First-principles data

LaTa3O9 (Pnma), neutral La vacancy, La-rich by r2SCAN -> defect formation energy without geometry optimisation 16.43 eV, net moment change 1 μB
ordered PbZr₀.₂₅Ti₀.₇₅O₃ (I4mm), neutral Pb monovacancy, Pb-rich chemical potentials by r2SCAN -> defect formation energy without geometry optimisation 5.37 eV, net moment change 0.0 μB
CrVO4-type indium orthovanadate, neutral O monovacancy, at (0, 0.25, 0.05), Wyckoff 8f, μ_O at the O-rich limit by r2SCAN -> defect formation energy without geometry optimisation 4.93 eV, net moment change 0.0 μB
Ti₃Pt₅ (Ibam), neutral Ti monovacancy, Wyckoff 4a, (x, y, z) = (0, 0, 0.25), Ti-rich chemical potentials by r2SCAN -> defect formation energy without geometry optimisation 3.48 eV, net moment change 0.0 μB
ScAuSi (P-6m2), neutral Au monovacancy, Au-rich chemical potentials by r2SCAN -> defect formation energy without geometry optimisation 2.31 eV, net moment change 0.0 μB
NbFe₆Ge₆ (P6/mmm), neutral Nb monovacancy, Nb-rich chemical potentials by r2SCAN -> defect formation energy without geometry optimisation 1.60 eV, net moment change 0.0 μB
3R-molybdenum sulfoselenide, neutral S monovacancy, S-rich chemical potentials by r²SCAN+rVV10 -> defect formation energy without geometry optimisation 3.46 eV, net moment change 0.0 μB
PrNiIn₄ (Cmcm), neutral In monovacancy, Wyckoff 4a, (x, y, z) = (0, 0, 0), In-rich chemical potentials by r2SCAN -> defect formation energy without geometry optimisation 1.07 eV, change in total magnetization ΔM (4f moments not counted) 0.0 μB
ZrS₃ (zirconium trisulphide) (Cmcm), neutral S monovacancy, Wyckoff position 8g (0.2, 0.91, 0.25), S-rich limit by r²SCAN+rVV10 -> defect formation energy without geometry optimisation 1.32 eV, net moment change 0.0 μB
orthorhombic PtSi (Pnma), neutral Si vacancy, Si-rich by r2SCAN -> defect formation energy without geometry optimisation 0.81 eV, net moment change 0.0 μB
BaAuSn₃ (I4mm), neutral Ba monovacancy, Ba-rich chemical potentials by r2SCAN -> defect formation energy without geometry optimisation 3.13 eV
AlTaO4 (Pbcn), neutral O vacancy, site 8d at 0.23 0.19 0.08, O-rich by r2SCAN -> defect formation energy without geometry optimisation 7.08 eV, net moment change 0.0 μB
Sc₂GaN (R-3m), neutral Ga monovacancy, Ga-rich chemical potentials by r2SCAN -> defect formation energy without geometry optimisation 1.99 eV
Y₂Mo₃Si₄ (P2₁/c), neutral Si monovacancy, 4e site (0.41, 0.55, 0.63), under Si-rich conditions by r2SCAN -> defect formation energy without geometry optimisation 3.30 eV, net moment change 0.0 μB
powellite (calcium molybdenum oxide), neutral O monovacancy, O-rich chemical potentials by r2SCAN -> defect formation energy without geometry optimisation 5.55 eV, net moment change 0.0 μB
InBi (indium monobismuthide) (P4/nmm), neutral In monovacancy, In-rich chemical potentials by r²SCAN+rVV10 (remark: ends as Bi on In's site beside a vacancy of Bi) -> defect formation energy without geometry optimisation 1.49 eV
AlB2-type manganese diboride, neutral B monovacancy, B-rich chemical potentials by r2SCAN -> defect formation energy without geometry optimisation 1.39 eV, net moment change 0.0 μB
Y4Ru3Au (P4/mmm), neutral Au vacancy, Au-rich by r2SCAN -> defect formation energy without geometry optimisation 1.85 eV, net moment change 0.0 μB
Hf₅TaC₆ (C2/m), neutral C monovacancy, Wyckoff 8j, x = 0.25, y = 0.34, z = 0.75, carbon-rich growth by r2SCAN -> defect formation energy without geometry optimisation 2.06 eV, net moment change 0.0 μB
eta-carbide-type Ti₄Cu₂O, neutral O monovacancy, O-rich chemical potentials by r2SCAN -> defect formation energy without geometry optimisation 6.38 eV, net moment change 1.5 μB
Cs₂CaF₄ (I4/mmm), neutral F monovacancy, 4e site (0, 0, 0.15), under F-rich conditions by r2SCAN -> defect formation energy without geometry optimisation 6.58 eV, net moment change 1 μB
ZrNi₄Sn (F-43m), neutral Ni monovacancy, Ni-rich chemical potentials by r2SCAN -> defect formation energy without geometry optimisation 1.62 eV, net moment change 0.0 μB
ordered Sb₂Se₂.₂₅S₀.₇₅ (P-1), neutral S monovacancy, 2i site at (0.4, 0.38, 0.05), S-rich conditions by r²SCAN+rVV10 -> defect formation energy without geometry optimisation 1.95 eV, net moment change 0.0 μB
C9H17NO6 (P21), neutral O vacancy, site 2a at 0.04 0.38 0.4, O-rich by r²SCAN+rVV10 -> defect formation energy without geometry optimisation 5.49 eV, net moment change 0.0 μB